{"compound": "AsF6Tl (11-20) surface", "space_group": "No. 148", "system": "t_film = 11.3 Å", "method": "DFT-HSE06", "electron affinity [eV]": 3.3}
{"compound": "Se4TeV", "space_group": "No. 12", "system": "two-dimensional (2D) nanosheet, 4 monolayers", "method": "rVV10", "work function φ [eV]": 5.5}
{"compound": "AlFe4Si2V (11-20) surface", "space_group": "No. 166", "system": "t_film = 5.9 Å", "method": "WC", "remark": "doubtful: it includes the strain energy of another functional's geometry", "surface energy per unit area [J/m²]": 2.9}
{"compound": "BaMgIn3", "space_group": "I-4m2", "system": "(100) surface, 4.8 Å film", "method": "vdW-DF-C09", "work function φ [eV]": 2.8}